DFT results

Ga₃AlAs₄ [R3m], (11-20) face, 10.0 Å thick / LDA / conduction band minimum below the vacuum level 4.4 eV
cubic diamond (carbon), (111) face, d_slab = 6.2 Å, hydrogen termination / HSE06 / conduction band minimum below the vacuum level 0.8 eV
Hg₃Zn₂SeTe₄ [R3m], (11-20) face, 6.6 Å thick / PBEsol / conduction band minimum below the vacuum level 4.0 eV
In₃PAsSb [Cm], (010) face, 8.7 Å thick / r2SCAN / conduction band minimum below the vacuum level 3.8 eV
Ge₂STe [Cm], (010) face, 4.0 Å thick / HSE06@PBE / conduction band minimum below the vacuum level 3.7 eV
PbSn₄Se₅ [I4/mmm], (100) face, 8.5 Å thick / r2SCAN / conduction band minimum below the vacuum level 3.6 eV
Na₂BrCl [P4/mmm], (110) face, 8.7 Å thick / PBEsol / conduction band minimum below the vacuum level 1.9 eV
CdMnTe₂ [P-3m1], (11-20) face, 4.1 Å thick / PBEsol / conduction band minimum below the vacuum level 4.5 eV
Ga₂AsP [Cm], (010) face, 11.7 Å thick / r2SCAN / conduction band minimum below the vacuum level 3.9 eV
wurtzite aluminum arsenide [P6₃mc], (10-10) face, 3.5 Å thick / PBE+D3(BJ)+SOC / conduction band minimum below the vacuum level 3.1 eV [experiment: AlAs (F-43m): electron affinity 3.5 eV (300 K)]
monoclinic Ga2S3 [Cc], (010) surface, 12.8 Å film / HSE06@PBE / conduction band minimum below the vacuum level 3.8 eV
lead selenide (PbSe) [Cmcm], nanosheet, 2-layer-thick film / rev-vdW-DF2 / conduction band minimum below the vacuum level 3.6 eV [experiment: PbSe (Fm-3m): electron affinity 4.2 eV]
2H-lead iodide, nanosheet, 3-layer-thick film / rVV10 / conduction band minimum below the vacuum level 4.1 eV
W₂Se₃S [Cm], nanosheet, 2-layer-thick film / PBE+D3(BJ) (remark: doubtful) / conduction band minimum below the vacuum level 3.5 eV
InGaSeTe [P3m1], nanosheet, 2-layer-thick film / HSE06@PBE (remark: doubtful) / conduction band minimum below the vacuum level 4.6 eV
MgGeN2 [P3m1], (11-20) surface, 12.8 Å film / PBE0@PBE / conduction band minimum below the vacuum level 3.3 eV
MgCdZnO₃ [Cm], (010) face, 5.0 Å thick / r²SCAN+D3(BJ) / conduction band minimum below the vacuum level 3.8 eV
MgLa₂TiO₆ [P2₁/c], (010) face, 11.3 Å thick / PBE / conduction band minimum below the vacuum level 2.8 eV
α-Sn [Fd-3m], (110) surface, 11.8 Å film, hydrogen-capped / r2SCAN / conduction band minimum below the vacuum level 4.0 eV
boron nitride (BN) [F-43m], (110) face, 3.8 Å thick / RPBE / conduction band minimum below the vacuum level 5.6 eV [experiment: BN (cubic, F-43m): electron affinity -0.3 eV]
GaTeCl [Pnnm], sheet, 1 layer / PBE+D3(BJ) / conduction band minimum below the vacuum level 4.2 eV
InAlPSb [R3m], (11-20) surface, 8.5 Å film / PBE / conduction band minimum below the vacuum level 3.9 eV
CoCl2 [P-3m1], sheet, 2 layers / HSEsol / conduction band minimum below the vacuum level 4.2 eV
GeSiO₄ [C222₁], (110) face, 10.0 Å thick / PBEsol / conduction band minimum below the vacuum level 4.5 eV
MoSTe, sheet / r²SCAN+D3(BJ) (remark: doubtful) / conduction band minimum below the vacuum level 4.9 eV
open-framework Si (Si24) [Cmcm], (001) surface, 12.8 Å film, hydrogen-capped / AM05 / conduction band minimum below the vacuum level 3.8 eV
Ge₂SSe, nanosheet / HSE06 / conduction band minimum below the vacuum level 3.1 eV
In4AlP3Sb2 [R3m], (11-20) surface, 4.3 Å film / LDA / conduction band minimum below the vacuum level 3.8 eV
3R-MoS2 [R3m], sheet, 4 layers / HSE06@PBE (remark: doubtful: the step to a band edge, which was taken from another method's bands, may not hold here) / conduction band minimum below the vacuum level 3.8 eV [experiment: MoS2 (P63/mmc): electron affinity 4 eV]
CdHgZnS3 [Cm], (010) surface, 4.1 Å film / PBE+D3 / conduction band minimum below the vacuum level 3.5 eV
InBP₂ [P3m1], (11-20) face, 7.2 Å thick / PBEsol / conduction band minimum below the vacuum level 4.3 eV
CaGaAl2As [P3m1], (11-20) surface, 8.5 Å film / PBE / conduction band minimum below the vacuum level 3.6 eV